Within ωB97X-D3(BJ), gaseous Te(OH)(OEt) (name: ethoxo(hydroxo)tellurium) is found to have a shortest Te–O bond length (central atom to ligand) of 1.933 Å, a longest Te(center)–O(ligand) distance of 1.950 Å and a ∠O–Te–O of 99 deg.
gaseous TeO2Br2⁺ (doublet, cation of: dibromodioxotellurium) was studied in ωB97X-D3(BJ), where its shortest Te–O bond length (central atom to ligand) equals 1.750 Å, its longest Te(center)–O(ligand) distance equals 1.914 Å, its r(Te-Br) (center to ligand) equals 2.375 Å, its ∠Br–Te–Br equals 107 deg, its narrowest Br–Te–O angle equals 96 deg and its maximum Br-Te-O angle equals 119 deg.